Computed values

With PBEsol, we obtain for cubic BiCaFeO6Sr (F-43m) a density ρ of 6.189 g/cc, a mean NN distance of 2.097 angstrom, a lattice parameter a of 8.064 angstrom and a mean distance d_avg of the 12 nearest atoms from the Sr site of 2.855 angstrom.